1. polar orthorhombic (Pca21) HfO2 with Sn on 6.25% of the cation sites and uncompensated vacancies on 3.12% of the O sites, stress-free, one quasi-random Hf30Sn2O62 cell, single domain, axis 1 the long one and 3 along the polarization as counted from fluorite: DFT (PBEsol) (remark: not checked against measurements) piezoelectric tensor component d33 -1.5 pm/V, piezoelectric tensor component d31 -3.4 pm/V, piezoelectric tensor component d32 -2.8 pm/V, piezoelectric tensor component d15 -3.6 pm/V, piezoelectric tensor component d24 7.2 pm/V, d33,f (clamped film, along c) -3.43 pm/V
2. polar Pca2₁ ZrO2 with cation-site fractions of 12.5% Sc and 12.5% Ta, zero stress, single Zr24Sc4Ta4O64 SQS, single domain, axis 1 ∥ long axis, axis 3 ∥ P (fluorite reference): r2SCAN+rVV10 (remark: not checked against measurements) piezoelectric tensor component d33 -2.5 pm/V, piezoelectric tensor component d31 -4.0 pm/V, piezoelectric tensor component d32 -2.8 pm/V, piezoelectric tensor component d15 -3.9 pm/V, piezoelectric tensor component d24 8.1 pm/V, d33,f (clamped film, along c) -4.46 pm/V
3. wurtzite GaN with Zn on 33.3% of the cation sites and Nb on 16.7% of the cation sites, stress-free, one quasi-random Ga24Zn16Nb8N48 cell, single domain: DFT (PBEsol) (remark: the same calculation in r2SCAN+rVV10 missed its lab check) piezoelectric tensor component d33 9.2 pm/V, piezoelectric tensor component d31 -3.5 pm/V, piezoelectric tensor component d15 -2.5 pm/V, d33,f (clamped film, along c) 6.20 pm/V
4. B4 GaN with 8.33% As occupancy of the anion site, Ga48N44As4 periodic cell, no epitaxial constraint, relaxed lattice, free of domain walls: DFT (PBEsol) (remark: the same calculation in r2SCAN+rVV10 missed its lab check) piezoelectric tensor component d33 2.8 pm/V, piezoelectric tensor component d31 -1.3 pm/V, piezoelectric tensor component d15 -2.8 pm/V, d33,f (clamped film, along c) 2.15 pm/V
5. wurtzite Al0.75Sc0.25N with Gd on 12.5% of the cation sites, stress-free, one quasi-random Al30Sc12Gd6N48 cell, single domain: r2SCAN+rVV10 (remark: this method missed its lab check) piezoelectric tensor component d33 21.7 pm/V, piezoelectric tensor component d31 -8.4 pm/V, piezoelectric tensor component d15 -3.4 pm/V, d33,f (clamped film, along c) 11.69 pm/V
6. wurtzite ZnO with Cd on 50% of the cation sites, stress-free, one quasi-random Zn24Cd24O48 cell, single domain: r2SCAN+rVV10 (remark: this method missed its lab check; the gap is narrow, which makes responses unsure) piezoelectric tensor component d33 31.7 pm/V, piezoelectric tensor component d31 -14.2 pm/V, piezoelectric tensor component d15 -22.5 pm/V, d33,f (clamped film, along c) 11.16 pm/V
7. Ge-doped polar orthorhombic Hf0.5Zr0.5O2 (Pca2₁) with Ge on 6.25% of cation sites, zero stress, single Hf15Zr15Ge2O64 SQS, single domain, axis 1 ∥ long axis, axis 3 ∥ P (fluorite reference): DFT (r2SCAN) (remark: not checked against measurements; uncertain, as one strain is very soft) piezoelectric tensor component d33 -2.2 pm/V, piezoelectric tensor component d31 -9.2 pm/V, piezoelectric tensor component d32 -1.5 pm/V, piezoelectric tensor component d15 -10.0 pm/V, piezoelectric tensor component d24 10.4 pm/V
8. wz-Zn0.67Mg0.33O with Al and compensating vacancies on 8.33% and 4.17% of the cation lattice sites, respectively, σ = 0, monodomain, single SQS configuration, Zn26Mg16Al4O48: r2SCAN+rVV10 (remark: this method missed its lab check) piezoelectric tensor component d33 26.1 pm/V, piezoelectric tensor component d31 -10.5 pm/V, piezoelectric tensor component d15 -10.9 pm/V, d33,f (clamped film, along c) 11.85 pm/V